First-principles data

When Br_C in beta-silicon carbide (defect charge of +1) is calculated with GGA-PBEsol (remark: from a small supercell, whose images affect the defect strongly), the nearest-neighbor Br–Si distance (4 Si atoms) is 2.38 Å and the harmonic bromine–silicon stretch constant for the 4 closest silicon atoms is 4.2 eV/Å².
We ran PBE0-D3(BJ)/SMD//B3LYP-D4 on the wet-etch step in which HF and H3O⁺ in water jointly break the Ga-O bond of the Ga2O3 cluster model Ga(OH)F(H2O)-OGa(OH)2(H2O) (via initial addition of the incoming ligand to the metal, 1 M etchant as a preformed complex, 3 added explicit waters) (remark: this method missed its lab check; includes the metal's uptake of water; the metal may hold too few waters; forms with a further bridge, which can be much lower, were left out) and found that its relative free energy of the product complex (PC) at 25 °C, with the sum of the isolated reactants set to zero is -48.6 kJ mol⁻¹.